{"formula": "HfBi4PbSr10O24", "sg": "P-1", "xc": "r²SCAN", "modulus of elasticity in shear [GPa]": 58, "modulus of elasticity in tension [GPa]": 149}
{"formula": "Ir5CoMnV", "sg": "P4/mmm", "xc": "r²SCAN", "modulus of elasticity in shear [GPa]": 173, "modulus of elasticity in tension [GPa]": 430}
{"formula": "Bi2Ga6Rh8Ba", "sg": "Immm", "xc": "r²SCAN", "modulus of elasticity in shear [GPa]": 26, "modulus of elasticity in tension [GPa]": 72}
{"formula": "Sc5La2Ba3O13", "sg": "P4/mmm", "xc": "r²SCAN", "modulus of elasticity in shear [GPa]": 72, "modulus of elasticity in tension [GPa]": 184}
{"formula": "AlYI6", "sg": "Fdd2", "xc": "r²SCAN+rVV10", "modulus of elasticity in shear [GPa]": 8, "modulus of elasticity in tension [GPa]": 20}
{"formula": "Ta5CN4", "sg": "P-6m2", "xc": "r²SCAN", "modulus of elasticity in shear [GPa]": 244, "modulus of elasticity in tension [GPa]": 592}
{"formula": "In2Au4K", "sg": "I4/mmm", "xc": "r²SCAN", "modulus of elasticity in shear [GPa]": 15.4, "modulus of elasticity in tension [GPa]": 43}
{"formula": "PdLa12Ba2Te13", "sg": "R-3", "xc": "r²SCAN+rVV10", "modulus of elasticity in shear [GPa]": 25, "modulus of elasticity in tension [GPa]": 66}
{"formula": "NaMg7GeV15O32", "sg": "P1", "xc": "r²SCAN+U", "modulus of elasticity in shear [GPa]": 67, "modulus of elasticity in tension [GPa]": 177}
{"formula": "Pt3SmGe", "sg": "P4mm", "xc": "r²SCAN", "modulus of elasticity in shear [GPa]": 53, "modulus of elasticity in tension [GPa]": 139}
{"formula": "Cr16AuBi3Ag3NaO56", "sg": "I4", "xc": "r²SCAN", "modulus of elasticity in shear [GPa]": 14, "modulus of elasticity in tension [GPa]": 36}
{"formula": "RaSiC3", "sg": "P6/mmm", "xc": "r²SCAN", "modulus of elasticity in shear [GPa]": 49, "modulus of elasticity in tension [GPa]": 126}